- cubic Lu2O3: G0W0@r2SCAN (with r2SCAN's spin-orbit coupling added) minimum vertical band gap from one-shot GW with spin-orbit coupling 5.70 eV, calculated minimum direct gap minus fundamental gap from G0W0 with spin-orbit coupling 0.00 eV